Calculated properties

α-quartz SiO₂(101̄0) with 7.6 vicinal silanols per nm², etch step (*O)SiF3 + H2O(g) → *OH + SiF3(OH)(g) (H2O breaking the last Si-O back bond; once the site has reacted with 2 HF), simulation box with 1.31 nm² in-plane area / rev-vdW-DF2//r2SCAN+rVV10 (remark: not checked against measurements) / ΔE_ads prior to reaction (< 0 when bound): -0.69 eV / ΔE_rxn with reactants and products at infinite separation: 0.04 eV / ΔE_rxn (separated reactants → separated products, best site found): 0.00 eV / energy of reaction from infinitely separated reactants to surface-bound products prior to desorption: -0.67 eV / E_des of the gaseous product: 0.72 eV
β-Si₃N₄(0001) slab with 6.0 NH₂ and 6.0 NH surface sites per nm², reaction N-H* + BMe3 → N-BMe2* + CH4 (first ligand exchange), simulation box cross-sectional area: 1.50 nm2 / HSE06-D3(BJ)//r2SCAN+rVV10 with a ωB97M-V cluster correction (remark: not checked against measurements) / ΔE_ads of the pre-reaction complex (negative when bound): -0.90 eV / reaction energy with reactants and products at infinite separation: -1.46 eV / net energy change for adsorption plus surface reaction, starting from separated reactants and excluding product desorption: -1.59 eV / energy required to desorb the gaseous product: 0.13 eV
dimerized Si(100)-(2×1) with one terminal Si-F bond per dimer atom, etch step (*O)(*Si)(*SiF)SiF + HF(g) → (*O)(*Si)SiF2 + *SiHF (HF breaking the Si-Si dimer bond; O inserted in one of its back bonds), simulation box with 1.18 nm² in-plane area / rev-vdW-DF2//r2SCAN+rVV10 (remark: not checked against measurements) / ΔE_ads prior to reaction (< 0 when bound): -0.39 eV
otherwise H-covered Ge(001)-2×1, reaction GeH3C4H9(g) → GeH2C4H9* + H* (dissociative adsorption) at the two atoms of one dimer (bare Ge and bare Ge), 2.56 nm² cell / HSE06-D3(BJ)//r2SCAN+rVV10 (remark: not checked against measurements) / adsorption energy of the reactant before it reacts (negative values mean binding): -0.73 eV / energy change on going from the separated reactants to the product: -2.17 eV
otherwise clean InAs(110) surface, reaction PH3(g) + Cl* → PH2* + HCl(g) (exchange with a surface group; the molecule's H atom bonds to the surface group's Cl atom, and the rest of the molecule stays on the surface) at a surface In atom, H on an adjacent As, 1.57 nm² surface cell / RPBE//r2SCAN+rVV10 (remark: not checked against measurements) / adsorption energy of the reactant before it reacts (negative values mean binding): -0.28 eV / energy of the separated products relative to the separated reactants: 0.98 eV
bare TiN(100), reaction Ta(NMe2)5 → Ta(NMe2)4* + NMe2* (dissociative adsorption), 1.16 nm² cell / r2SCAN+rVV10 (remark: not checked against measurements) / adsorption energy of the reactant before it reacts (negative values mean binding): -1.99 eV / reaction energy ΔE, separated reactants → product, at the most favorable site found: -2.81 eV
hydroxylated bixbyite Y2O3(111), with 3.1 bridging OH per nm², reaction O-Y(MeCp)2* + H2O → O-Y(MeCp)(OH)* + MeCpH (co-reactant's ligand exchange; following O-H* + Y(MeCp)3 → O-Y(MeCp)2* + MeCpH; the grafted Y is bonded to one O and one OH of the surface), 1.94 nm² cell / RPBE//r2SCAN+rVV10 (remark: not checked against measurements) / adsorption energy of the reactant before it reacts (negative values mean binding): -0.49 eV / energy of the separated products relative to the separated reactants: -0.50 eV / reaction energy from separated reactants to separated products, best site found: -1.02 eV / E_rxn with the gaseous product still adsorbed, relative to the separated reactants: 0.02 eV / ΔE_des of the gaseous product: -0.53 eV
bare Ag(111), etch step CF4(g) → CF3 (on 1 Ag) + F (on 3 Ag) (CF4 breaking its C-F bond), 1.15 nm² cell / rev-vdW-DF2//r2SCAN+rVV10 (remark: not checked against measurements) / ΔE_ads before reaction (negative if bound): -0.12 eV / energy change from the separated reactants to the product: 0.73 eV
fluorinated bixbyite In2O3(111), with 3.4 F per nm², ligand transfer F* + SiBr4 → Br* + SiFBr3, which hands Br to a top In atom (originally bonded to 3 O and 3 F), 1.78 nm² cell / HSE06-D3(BJ)//r2SCAN+rVV10 (remark: not checked against measurements; the reagent may bind far more strongly at the surface's O) / ΔE_ads before reaction (negative if bound): -1.22 eV
Si₀.₅Ge₀.₅(100)-(2×1):Cl (one Cl per dimer atom), etch step (*Ge)(*Si)GeCl2 + HCl(g) → (*Ge)GeCl3 + *SiH (HCl breaking the Ge-Si back bond; once the site has reacted with 1 HCl), Ge site (starting bonds Cl 2.17, Cl 2.18, Si 2.41, Ge 2.45 Å) whose 2.41 Å bond is broken, cell area 1.22 nm² / RPBE//r2SCAN+rVV10 (remark: not checked against measurements; includes the strain of a crowded layer; one random arrangement of the alloy) / ΔE_ads prior to reaction (< 0 when bound): 0.07 eV / E_rxn (product minus isolated reactants): 0.27 eV
ScF₃(100) surface at a six-coordinate site, ligand transfer F* + HCl → Cl* + HF, which hands Cl to a top Sc atom (originally bonded to 6 F), periodic surface cell, 1.62 nm² in area / r2SCAN+rVV10 (remark: not checked against measurements) / ΔE_ads before reaction (negative if bound): -0.40 eV / ΔE (separated reactants → separated products): 0.17 eV / energy change from the separated reactants to the products as adsorbed, desorption not included: -1.12 eV / energy change on desorption of the gaseous product: 1.28 eV / E_rxn for the most stable form of the surface found, isolated reactants to isolated products: 0.04 eV
amorphous InGaZnO₄ surface with 6.9 OH groups per square nanometer, reaction O-H* + InEt3 → O-InEt2* + C2H6 (first ligand exchange), simulation box cross-sectional area: 1.16 nm2 / rev-vdW-DF2//r2SCAN+rVV10 (remark: not checked against measurements; one patch of a glass that a learned potential made) / ΔE_ads of the pre-reaction complex (negative when bound): -1.27 eV / reaction energy with reactants and products at infinite separation: -2.21 eV / overall reaction energy at the most favourable site found (isolated reactants → isolated products): -2.30 eV / net energy change for adsorption plus surface reaction, starting from separated reactants and excluding product desorption: -2.47 eV / energy required to desorb the gaseous product: 0.26 eV